Calculated properties

According to PBEsol ΔSCF on r²SCAN+rVV10 geometries, a surface Hf atom (bonded to 6 O, and to O of the adsorbate; 1.1 Å below the adsorbate-free surface's top heavy atom) beside reacted SOCl2 (split into ClOS (on Hf and O) and Cl (on Hf)) on bare m-HfO$_2$($\bar{1}$11) surface (coverage 0.76 per nm²) (remark: its lab check passed, but had no case like this; other products may be lower; less sure for a transition metal in a compound) has a ΔBE(Hf 4f7/2) vs. the substrate peak of 0.23 eV.